DFT results

Calculations on Cr in place of Al at the 180° domain wall on (10-10) in wurtzite AlN (the zigzag inversion boundary IDB*, charge 0, one defect per 93 Å² of wall) with r²SCAN+rVV10 yield a shortest bond distance around Cr at the energetically preferred domain-wall site of 1.95 Å, a net Bader charge of Cr at its preferred position at the wall of 1.58 e, a magnetic moment of Cr (at its best place at the wall) of 2.61 μB, a shortest bond distance around Cr in the more stable domain of 1.95 Å, an AIM charge of Cr (Bader partitioning) in the domain of lowest energy of 1.59 e and a magnetic moment of Cr (in its preferred domain) of 2.60 μB.